Formula, System, Method, Remark, Result
the reaction Ru(C6H6)(chd)* → Ru(cyclo[CCHCHCHCHCH])(chd)* + H* on Ru(10-15), "chd: 1,3-cyclohexadiene", harmonic transition-state theory on rev-vdW-DF2, this method missed its lab check on barriers, base-10 logarithm of the forward reaction rate constant in s⁻¹ at 200 °C 11.7; base-10 logarithm of the forward reaction rate constant in s⁻¹ at 300 °C 12.0; base-10 logarithm of the forward reaction rate constant in s⁻¹ at 400 °C 12.2; base-10 logarithm of the per-site reverse rate constant in s⁻¹ at 300 °C and unit coverages -6.0; log10 of the reaction probability per gas-surface collision at 300 °C 0.0
reaction Mo(EtCp)* → Mo(cyclo[C(CH2CH2)CHCHCHCH])* + H* on Mo(110), -, harmonic transition-state theory on r2SCAN+rVV10//rev-vdW-DF2, the same calculation in rev-vdW-DF2 missed its lab check on barriers, base-10 logarithm of the forward reaction rate constant in s⁻¹ at 200 °C 6.1; base-10 logarithm of the forward reaction rate constant in s⁻¹ at 300 °C 7.2; base-10 logarithm of the forward reaction rate constant in s⁻¹ at 400 °C 8.0; base-10 logarithm of the per-site reverse rate constant in s⁻¹ at 300 °C and unit coverages 1.7